Calculated properties

Task: estimate the r2SCAN result for a Zn atom (bonded to 4 O; 3.81 Å from the defect) at interstitial H (charge -1; as H on metal; nearest metals Zn at 1.7 Å, Zn at 1.8 Å, In at 2.6 Å, In at 2.9 Å and Ga at 3.0 Å) in non-crystalline In–Ga–Zn oxide with [In]:[Ga]:[Zn] = 5:1:6 (remark: such values missed their lab check; a learned potential made the glass; usually not the lowest form at this charge).
Answer: ⁶⁷Zn quadrupole coupling C_Q (eQV_zz/h) -19.3 MHz and EFG tensor asymmetry 0.29

Task: estimate the LAK on r2SCAN geometries result for a Zn atom (bonded to 4 O at 1.99 to 2.04 Å) in non-crystalline In–Ga–Zn oxide with [In]:[Ga]:[Zn] = 1:1:2 (defect-free, melt-quenched sample 3) (remark: such values missed their lab check; a learned potential made the glass).
Answer: ⁶⁷Zn quadrupole coupling C_Q (eQV_zz/h) 25.0 MHz

Task: estimate the HSE06 on r2SCAN geometries result for a Zn atom (bonded to 5 O; to 4 O without the defect; 2.40 Å from the defect) at interstitial H (charge -1; as a hydroxyl; nearest metals Zn at 2.3 Å, Zn at 2.4 Å, Zn at 2.5 Å, In at 2.5 Å and Zn at 2.7 Å) in non-crystalline In–Ga–Zn oxide with [In]:[Ga]:[Zn] = 2:1:3 (remark: such values missed their lab check; a learned potential made the glass; it may ionize in a larger cell; metals trap two of the electrons, and in HSE06 such forms are almost never as stable as charge +1; includes a lasting rearrangement of the glass; the sign means little, as η is near 1).
Answer: ⁶⁷Zn quadrupole coupling C_Q (eQV_zz/h) -17.1 MHz

Task: estimate the LAK on r2SCAN geometries result for a Zn atom (bonded to 4 O; 3.28 Å from the defect) at interstitial H (charge -1; as a hydroxyl; nearest metals Zn at 2.3 Å, Ga at 2.3 Å, Ga at 2.5 Å, Ga at 3.2 Å and Zn at 3.3 Å) in amorphous Ga-Zn-O with Ga:Zn = 1:1 (remark: such values missed their lab check; a learned potential made the glass; it may ionize in a larger cell; metals trap two of the electrons, and in HSE06 such forms are almost never as stable as charge +1; includes a lasting rearrangement of the glass).
Answer: ⁶⁷Zn quadrupole coupling C_Q (eQV_zz/h) -4.1 MHz

Task: estimate the r2SCAN with semicore states result for a Zn atom (bonded to 4 O at 1.92 to 2.09 Å) in low-density amorphous structure of InGaZnO4 at 5.53 grams per cubic centimetre (defect-free, melt-quenched sample 3) (remark: such values missed their lab check; a learned potential made the glass).
Answer: ⁶⁷Zn quadrupole coupling C_Q (eQV_zz/h) 23.9 MHz

Q: What does r2SCAN give for a Zn atom (bonded to 4 O; 3.44 Å from the defect) at an O vacancy holding one H (charge -1; as H on metal; the missing O was bonded to 1 In, 1 Ga and 2 Zn; nearest metals Zn at 1.6 Å, In at 1.6 Å, Zn at 2.1 Å, Zn at 2.4 Å and Ga at 2.9 Å) in amorphous In-Ga-Zn oxide (In:Ga:Zn = 1:1:4) (remark: such values missed their lab check; a learned potential made the glass; it may ionize in a larger cell; metals trap two of the electrons, and in HSE06 such forms are almost never as stable as charge +1; the sign means little, as η is near 1)?
A: The ⁶⁷Zn quadrupole coupling C_Q (eQV_zz/h) is -23.3 MHz and the EFG tensor asymmetry is 0.90.

Q: What does r2SCAN give for a Zn atom (bonded to 4 O; 4.00 Å from the defect) (the lower in coupling of 2 such) at an O vacancy (charge 0; the missing O was bonded to 3 Ga; nearest metals Ga at 1.4 Å, Ga at 1.6 Å, Ga at 2.3 Å, Ga at 3.4 Å and Zn at 3.4 Å) in amorphous Ga-Zn-O with Ga:Zn = 2:1 (remark: such values missed their lab check; a learned potential made the glass)?
A: The ⁶⁷Zn quadrupole coupling C_Q (eQV_zz/h) is -28.6 MHz and the EFG tensor asymmetry is 0.62.

Q: What does r2SCAN give for a Zn atom (bonded to 5 O; 3.28 Å from the defect) at an O vacancy holding one H (charge -1; as H on metal; the missing O was bonded to 1 Ga and 3 Zn; nearest metals Ga at 1.8 Å, Zn at 1.9 Å, Zn at 2.2 Å, Zn at 2.6 Å and Zn at 3.3 Å) in non-crystalline In–Ga–Zn oxide with [In]:[Ga]:[Zn] = 1:3:6 (remark: such values missed their lab check; a learned potential made the glass; metals trap two of the electrons, and in HSE06 such forms are almost never as stable as charge +1)?
A: The ⁶⁷Zn quadrupole coupling C_Q (eQV_zz/h) is 15.3 MHz and the EFG tensor asymmetry is 0.53.

Q: What does HSE06 on r2SCAN geometries give for a Zn atom (bonded to 3 O at 1.88 to 1.99 Å) in amorphous In-Zn-O with In:Zn = 1:3 (defect-free, melt-quenched sample 4) (remark: such values missed their lab check; a learned potential made the glass)?
A: The ⁶⁷Zn quadrupole coupling C_Q (eQV_zz/h) is 48.9 MHz.

Q: What does HSE06 on r2SCAN geometries give for a Zn atom (bonded to 4 O; 2.40 Å from the defect) at interstitial H (charge -1; as H on metal; nearest metals Ga at 1.6 Å, Zn at 2.4 Å, In at 2.7 Å, In at 3.3 Å and In at 3.3 Å) in amorphous In-Ga-Zn oxide (In:Ga:Zn = 2:1:1) (remark: such values missed their lab check; a learned potential made the glass; usually not the lowest form at this charge)?
A: The ⁶⁷Zn quadrupole coupling C_Q (eQV_zz/h) is -26.0 MHz.

Task: estimate the LAK on r2SCAN geometries result for a Zn atom (neighbours O at 1.98, 1.99, 2.16, 2.22 and 2.34 Å; nearest metal Ga at 3.22 Å; 2.44 Å from the defect) at interstitial H (charge +1; as a hydroxyl; nearest metals Ga at 2.4 Å, Ga at 2.4 Å, Zn at 2.4 Å, Ga at 2.7 Å and Zn at 2.9 Å) in non-crystalline In–Ga–Zn oxide with [In]:[Ga]:[Zn] = 1:2:1 (remark: such values missed their lab check; a learned potential made the glass).
Answer: ⁶⁷Zn quadrupole coupling C_Q (eQV_zz/h) 20.2 MHz and EFG tensor asymmetry 0.33

Q: What does HSE06 on r2SCAN geometries give for a Zn atom (bonded to 4 O; 2.89 Å from the defect) at an O vacancy (charge +2; the missing O was bonded to 4 Zn; nearest metals Zn at 2.1 Å, Zn at 2.3 Å, Zn at 2.3 Å, Zn at 2.4 Å and Zn at 2.9 Å) in amorphous Ga-Zn-O with Ga:Zn = 1:5 (remark: such values missed their lab check; a learned potential made the glass)?
A: The ⁶⁷Zn quadrupole coupling C_Q (eQV_zz/h) is -21.2 MHz.